DFT results

At the r2SCAN+rVV10 level, Ca2RuH6 (Fm-3m) shows a maximum Brillouin figure of merit n⁷p²/(ρv) of 126 10⁻⁹ m² s/kg, an orientation-averaged dn/dp of 7.31 10⁻³ per GPa, a maximum stress-optic coefficient of 2.84 per TPa and a maximum acousto-optical figure of merit n⁶p²/(ρv³) for longitudinal sound waves of 2.01 10⁻¹⁵ s³/kg. According to r2SCAN+rVV10, K2MgMo2O8·2H2O (P-1) has a maximum Brillouin figure of merit n⁷p²/(ρv) of 231 10⁻⁹ m² s/kg, an orientation-averaged dn/dp of 13.88 10⁻³ per GPa, a maximum stress-optic coefficient of 5.71 per TPa and a maximum acousto-optical figure of merit n⁶p²/(ρv³) for longitudinal sound waves of 10.14 10⁻¹⁵ s³/kg. According to r2SCAN+rVV10, Rb2Pt3Se4 (Fmmm) has a maximum Brillouin figure of merit n⁷p²/(ρv) of 2615.3 10⁻⁹ m² s/kg, an orientation-averaged dn/dp of 64.14 10⁻³ per GPa, a maximum stress-optic coefficient of 51.7 per TPa and a maximum acousto-optical figure of merit n⁶p²/(ρv³) for longitudinal sound waves of 546.5 10⁻¹⁵ s³/kg. At the r2SCAN+rVV10 level, LaPSeS3 (I41cd) shows a maximum Brillouin figure of merit n⁷p²/(ρv) of 1162 10⁻⁹ m² s/kg, an orientation-averaged dn/dp of 29.39 10⁻³ per GPa, a maximum stress-optic coefficient of 13.76 per TPa and a maximum acousto-optical figure of merit n⁶p²/(ρv³) for longitudinal sound waves of 40.01 10⁻¹⁵ s³/kg.